DFT results

Task: estimate the r2SCAN+rVV10 result for one Ne atom in a-Si4O5N2 (at the transition state in one cell's bottleneck window, ringed by 6 silicon, 1 nitrogen and 5 oxygen atoms, centered 2.07 Å from the nearest atom of the unperturbed matrix, closest approach 2.35 Å between neon and oxygen) (remark: a learned potential made the glass).
Answer: maximum guest harmonic frequency in the frozen-host approximation 320 cm^-1 and 2nd highest guest harmonic frequency in the frozen-host approximation 210 cm^-1

Task: estimate the transition-state theory on rev-vdW-DF2//r2SCAN+rVV10 result for the reaction Si3H8(g) + H* → Si2H5* + SiH4(g) (exchange with a surface group; the molecule's Si atom gives one of its own H atoms to the leaving group, and takes the surface's) at a surface Ge atom on H-covered Ge(110) (1.36 nm² cell) (remark: not checked against measurements).
Answer: log10 of the reaction rate per free site in s⁻¹ from the gas at 1 Torr and 300 °C -10.4, log10 of the reaction rate per free site in s⁻¹ from the gas at 1 Torr and 400 °C -8.7, log10 of the reaction rate per free site in s⁻¹ from the gas at 1 Torr and 500 °C -7.4, log k (base 10, s⁻¹) referenced to the adsorbed state, T = 300 °C -1.8, log k (base 10, s⁻¹) referenced to the adsorbed state, T = 400 °C 0.3 and log k (base 10, s⁻¹) referenced to the adsorbed state, T = 500 °C 1.8